{"formula": "Nb_5 cluster on monolayer WSe2", "case": "no reaction with the surface", "xc": "r2SCAN+rVV10", "remark": "this method missed its lab check; the program warned about an electronic state", "energy of the heaped or upright form less the flat-lying form [eV]": -1.65}
{"formula": "a 5-atom Sb cluster on α-cristobalite SiO2(101) with 4.9 F per nm²", "case": "unreacted with the surface", "xc": "r2SCAN+rVV10", "remark": "this method missed its lab check; the flat form isn't level", "energy of the heaped or upright form less the flat-lying form [eV]": -1.08}
{"formula": "Pt cluster with 6 atoms on W(110)", "case": "no reaction with the surface", "xc": "PBEsol", "remark": "the same calculation in r2SCAN+rVV10 missed its lab check", "energy of the heaped or upright form less the flat-lying form [eV]": 2.37}
{"formula": "Mo cluster with 5 atoms on Ta(110)", "case": "no reaction with the surface", "xc": "RPBE", "remark": "the same calculation in r2SCAN+rVV10 missed its lab check", "energy of the heaped or upright form less the flat-lying form [eV]": 1.13}